DFT-PBEsol run on YScIn2N4 (Pm), +3% biaxial strain in the (001) plane finished: electron effective mass m* = 0.18 m0
PW91 run on ordered GeS0.5Se0.5 (P21/m), +3.6% equibiaxial strain in (001), other strain components zero finished: electron effective mass m* = 0.29 m0
DFT-PBEsol run on ordered Hf0.25Zr0.75O2 (P-42m) finished: electron effective mass m* = 0.78 m0
DFT-PBE run on PbTiO2S (P4mm) (remark: doubtful) finished: electron effective mass m* = 0.89 m0
DFT-PBEsol run on AlPb2NbO6 (Pmm2), lattice parameters set to ScPb2NbO6 values (remark: doubtful) finished: electron effective mass m* = 1.32 m0
DFT-PBE run on YGa2BN4 (Pm) finished: electron effective mass m* = 0.23 m0
DFT (LDA) run on AlCl3 (C2/m), at 4 GPa finished: electron effective mass m* = 0.73 m0
DFT-r2SCAN run on Si3GeN4SeO (P1), +0.75% biaxial strain in the (100) plane (remark: doubtful: the k-points may have missed a band edge, or a crossing of bands) finished: electron effective mass m* = 0.46 m0
DFT-PBE run on Ga5AlN6 (Cm) finished: electron effective mass m* = 0.18 m0
WC run on ScInGaN3 (P3m1), (10-10) biaxial strain, ε = -1.6% (remark: doubtful) finished: electron effective mass m* = 0.39 m0
PBE+D3 run on H-LaBO3, uniaxial ε_[001] = +2%, ε⊥ = 0 (remark: doubtful) finished: electron effective mass m* = 2.93 m0
DFT-PBEsol run on ZnSe2O5 (C2/c) finished: electron effective mass m* = 0.79 m0
DFT-r2SCAN run on RbBF4 (Cmcm) finished: electron effective mass m* = 0.63 m0
optB88-vdW run on HfGeSi4N8 (R3m) finished: electron effective mass m* = 0.35 m0
DFT-PBEsol run on Sr2HfTiO6 (P4/mmm), P = 4 GPa finished: electron effective mass m* = 0.59 m0
DFT-PBEsol run on YInGeSiO7 (P1), (001) biaxial strain, ε = -1% finished: electron effective mass m* = 0.39 m0
vdW-DF-C09 run on HfF2I2 (Cmmm), P = 0.5 GPa finished: electron effective mass m* = 1.08 m0
BLYP+D3 run on Cd2ZnTe3 (Cm), uniaxial ε_[001] = +1%, ε⊥ = 0 finished: electron effective mass m* = 0.05 m0
rev-vdW-DF2 run on PbSnO2 (P4/nmm) finished: electron effective mass m* = 0.31 m0
DFT-r2SCAN run on Al2O3 (R-3), uniaxial [0001] strain of +1% finished: electron effective mass m* = 0.40 m0
DFT (LDA) run on Na6SiWO8 (P2), (100) biaxial strain, ε = -1% finished: electron effective mass m* = 3.07 m0
optB88-vdW run on HgAl2S4 (I-4), P = 2 GPa finished: electron effective mass m* = 0.25 m0
DFT-r2SCAN run on 3C-GaP finished: electron effective mass m* = 0.32 m0; vs expt.: electron mass 0.25 m_e (n-type, cyclotron mass, B along [100], pulsed-field cyclotron resonance)
PBE+D3(BJ) run on In3GaSe4 (P3m1), +2% uniaxial strain along [11-20] (remark: doubtful: the gap is so narrow that the bands may be inverted) finished: electron effective mass m* = 0.06 m0
DFT-r2SCAN run on TlCu7O4 (C2/m) finished: electron effective mass m* = 0.22 m0
DFT-PBEsol run on Sc3BiO6 (R-3), R3 order with 12% unlike pairs finished: electron effective mass m* = 1.44 m0
AM05 run on Rb2KAsF6 (Fm-3m), lattice parameters set to Rb2KInF6 values (remark: doubtful) finished: electron effective mass m* = 1.29 m0
PBE+D3(BJ) run on MgCu2SnS4 (I-4) finished: electron effective mass m* = 0.13 m0
DFT-PBE run on ScGaO3 (R32), P = 4 GPa finished: electron effective mass m* = 0.44 m0
LAK run on CuBiO2 (Immm) finished: electron effective mass m* = 0.42 m0
GLLB-SC run on Ta2O5 (Pmmn), uniaxial ε_[001] = +3%, ε⊥ = 0 finished: electron effective mass m* = 0.67 m0
DFT-PBEsol run on beta-quartz SiO2, (0001) biaxial strain, ε = +1.5% finished: electron effective mass m* = 0.52 m0; vs expt.: SiO2 (amorphous): electron mass 0.5 m_e (film, tunnelling effective mass, thermally grown thin oxide, Fowler-Nordheim tunnelling)